* Ni2Sb3Te in Pm: DFT (r2SCAN) per-atom electron population of the occupied Ni(3d) states 8.9, normalized first moment of the occupied Ni 3d projected density of states about E_F -2.52 eV, per-atom electron population of the occupied Sb(5s) states 1.8, normalized first moment of the occupied Sb 5s projected density of states about E_F -9.52 eV, per-atom electron population of the occupied Sb(5p) states 3.3, normalized first moment of the occupied Sb 5p projected density of states about E_F -3.47 eV
* B2 strontium monosulfide: DFT (r2SCAN) per-atom electron population of the occupied S(3p) states 5.4, occupied S 3p band center relative to the valence band maximum -1.81 eV
* CuPd₂Ba₈ in C2/m: r²SCAN+rVV10 per-atom electron population of the occupied Ba(5p) states 6.0, normalized first moment of the occupied Ba 5p projected density of states about E_F -14.45 eV, per-atom electron population of the occupied Pd(4d) states 9.7, normalized first moment of the occupied Pd 4d projected density of states about E_F -2.78 eV, per-atom electron population of the occupied Cu(3d) states 9.9, normalized first moment of the occupied Cu 3d projected density of states about E_F -3.17 eV
* InLa₅S₄ in I4/m: r²SCAN+rVV10 per-atom electron population of the occupied La(5d) states 2.1, per-atom electron population of the occupied La(4f) states 0.2, normalized first moment of the occupied La 4f projected density of states about E_F -2.31 eV, per-atom electron population of the occupied In(5s) states 1.1, normalized first moment of the occupied In 5s projected density of states about E_F -5.16 eV, per-atom electron population of the occupied In(5p) states 2.1
* GaScYGe in Amm2: DFT (r2SCAN) per-atom electron population of the occupied Ga(4p) states 2.4, normalized first moment of the occupied Ga 4p projected density of states about E_F -2.37 eV, per-atom electron population of the occupied Ge(4s) states 1.3, normalized first moment of the occupied Ge 4s projected density of states about E_F -8.71 eV, per-atom electron population of the occupied Ge(4p) states 3.1, normalized first moment of the occupied Ge 4p projected density of states about E_F -2.66 eV
* Sc4Zr2In3N3 in C2/c: DFT (r2SCAN) per-atom electron population of the occupied In(5p) states 2.3, normalized first moment of the occupied In 5p projected density of states about E_F -2.26 eV, per-atom electron population of the occupied N(2p) states 4.1, normalized first moment of the occupied N 2p projected density of states about E_F -4.43 eV
* Cu₃Pd₃B in Fd3̄m: DFT (r2SCAN) per-atom electron population of the occupied Pd(4d) states 9.3, normalized first moment of the occupied Pd 4d projected density of states about E_F -3.57 eV, per-atom electron population of the occupied Cu(3d) states 9.8, normalized first moment of the occupied Cu 3d projected density of states about E_F -2.70 eV, per-atom electron population of the occupied B(2p) states 2.3, normalized first moment of the occupied B 2p projected density of states about E_F -4.84 eV
* BiSc₂Te in R3m: r²SCAN+rVV10 per-atom electron population of the occupied Te(5s) states 1.7, normalized first moment of the occupied Te 5s projected density of states about E_F -12.38 eV, per-atom electron population of the occupied Te(5p) states 4.7, normalized first moment of the occupied Te 5p projected density of states about E_F -4.05 eV
* HgC₄N₂H₄Br₂ in C2/m: r²SCAN+rVV10 per-atom electron population of the occupied Hg(5d) states 10, occupied Hg 5d band center relative to the valence band maximum -5.53 eV, per-atom electron population of the occupied C(2p) states 2.4, occupied C 2p band center relative to the valence band maximum -5.47 eV, per-atom electron population of the occupied N(2p) states 3.2, occupied N 2p band center relative to the valence band maximum -4.65 eV
* C₁₉H₁₅BrO₃ in P1̄: r²SCAN+rVV10 per-atom electron population of the occupied Br(4p) states 5.0, occupied Br 4p band center relative to the valence band maximum -2.14 eV
* SnCoZrLi in F4̄3m: DFT (r2SCAN) per-atom electron population of the occupied Sn(5p) states 3.3, occupied Sn 5p band center relative to the valence band maximum -2.83 eV
* Rh₆ScSiAs₃ in P6̄m2: DFT (r2SCAN) per-atom electron population of the occupied As(4s) states 1.6, normalized first moment of the occupied As 4s projected density of states about E_F -12.51 eV, per-atom electron population of the occupied As(4p) states 3.4, normalized first moment of the occupied As 4p projected density of states about E_F -5.03 eV
* Bi₅SrO₉ in P1: r²SCAN+rVV10 per-atom electron population of the occupied Bi(6s) states 1.6, normalized first moment of the occupied Bi 6s projected density of states about E_F -9.43 eV, per-atom electron population of the occupied Bi(6p) states 1.4, normalized first moment of the occupied Bi 6p projected density of states about E_F -4.72 eV, per-atom electron population of the occupied O(2p) states 5.0, normalized first moment of the occupied O 2p projected density of states about E_F -3.49 eV
* CsInP₂O₇ (cesium indium diphosphate) in P2₁/c: DFT (r2SCAN) per-atom electron population of the occupied Cs(5p) states 6.0, occupied Cs 5p band center relative to the valence band maximum -5.67 eV, per-atom electron population of the occupied In(5s) states 0.5, occupied In 5s band center relative to the valence band maximum -6.60 eV, per-atom electron population of the occupied In(5p) states 0.8, occupied In 5p band center relative to the valence band maximum -4.87 eV
* spinel Y2MgS4 in Fd-3m: DFT (r2SCAN) per-atom electron population of the occupied Y(4d) states 1.7, per-atom electron population of the occupied S(3p) states 5.0, occupied S 3p band center relative to the valence band maximum -1.59 eV
* In6GeBr8 in R-3: r²SCAN+rVV10 per-atom electron population of the occupied Br(4p) states 5.3, occupied Br 4p band center relative to the valence band maximum -2.55 eV